Computed values

In experiments on Fe3B (tetragonal, I-4), the density is 7.3 g/cm³. At the DFT-PBEsol level, tetragonal triiron boride (Fe$_3$B) [I$\bar{4}$2m, #121] shows a lattice constant a of 8.429 Å, a lattice constant c of 4.144 Å, a density of 8.046 g/cm³, a mean distance to the nearest neighbour of 2.110 Å, a shortest distance from B to its first shell of neighbours of 2.093 Å and a longest distance from B to its first shell of neighbours of 2.146 Å. According to DFT-PBEsol, rhombohedral LiF$_2$H [R$\bar{3}$m, #166] (+4.5% biaxial strain in the (11-20) plane) has a volume of 9 Å³/atom. According to hybrid DFT (HSE06), hexagonal ordered ScP$_{0.5}$As$_{0.5}$ [P6$_3$/mmc, #194] has a calculated band gap of 0.0 eV. At the DFT-PBEsol level, tetragonal VPd$_5$Te [P4/mmm, #123] (-0.75% uniaxial strain along [001]) shows a lattice constant a of 3.892 Å, a lattice constant c of 7.566 Å, a density of 10.30 g/cm³, a mean distance to the nearest neighbour of 2.713 Å, a shortest distance from V to its first shell of neighbours of 2.714 Å and a longest distance from V to its first shell of neighbours of 2.752 Å. According to WC, tetragonal Nb$_4$W$_5$Co [P4/mmm, #123] has a density of states within about 0.2 eV of the Fermi level of 0.720 states/eV per atom, a spin polarisation near the Fermi level of -5.48 % and a largest spin moment on one atom of 1.170 μB. At the DFT (LDA) level, monoclinic Sc$_2$Cr$_2$CSi$_2$ [C2/m, #12] (at 16 GPa) shows a density of states within about 0.2 eV of the Fermi level of 0.365 states/eV per atom. At the PBEsol+DMFT level, CoNiV2Sb4 [P-31m] shows a largest lasting moment of a d shell in the paramagnet of 0.709 μB, a largest instantaneous moment of a d shell of 2.121 μB and a mass enhancement of the quasiparticles of 1.553. According to AM05, In3Al2AsSb4 [C2] (remark: doubtful: it includes the strain energy of another functional's geometry) has a formation energy of -0.1 eV/atom.